At the DFT-r2SCAN level, TiMgSiO₅ [Cc] shows an electronic permittivity of 3.90, an ionic permittivity of 36.0, a refractive index of 1.97, a birefringence of 0.182, a reflectance below the gap of 0.107 and an electronic polarisability of 10.4 Å³ per formula unit. At the DFT-r2SCAN level, In₄Bi₂S₉ [P-3c1] shows an electronic permittivity of 9.14, an ionic permittivity of 17.2, a refractive index of 3.02, a birefringence of 0.050, a reflectance below the gap of 0.253 and an electronic polarisability of 62.9 Å³ per formula unit.